Calculated properties

LDA predicts that AlMn4C2As in P-6m2 has a density of electronic states g(E) within roughly 0.2 eV on either side of the Fermi level of 0.638 states/eV per atom, an electron spin polarization in an energy window around EF of -16.31 % and a largest atomic spin magnetic moment of 1.942 Bohr magnetons. rMS-RPBEl gives the (111) face of Ru3V in Pm-3m (6.5 Å thick film) a density of electronic states g(E) within roughly 0.2 eV on either side of the Fermi level of 1.349 states/eV per atom.